Computed values

| Crystal | Space group | Theory | Result |
|---|---|---|---|
| triclinic BiVWO7 (bismuth vanadium tungsten oxide) | P-1 | r2SCAN+rVV10 | ρ 7.20 g/cm^3; formation energy with respect to competing phases 46 meV per atom; atomisation energy per atom 5.77 eV per atom |
| Li2ScZrPd2 | P4mm | DFT-r2SCAN | ρ 5.68 g/cm^3; atomisation energy per atom 3.96 eV per atom; electronic density of states at the Fermi level N(E_F) 0.431 per eV per atom |
| orthorhombic Al4O3 (aluminum oxide) | Pmc2_1 | r2SCAN+rVV10 | ρ 3.13 g/cm^3; atomisation energy per atom 5.64 eV per atom; electronic density of states at the Fermi level N(E_F) 0.151 per eV per atom |
| rhombohedral GaCrSe3 (gallium chromium selenide) | R3m | r2SCAN+rVV10 | ρ 5.35 g/cm^3; formation energy with respect to competing phases 19 meV per atom; atomisation energy per atom 3.74 eV per atom |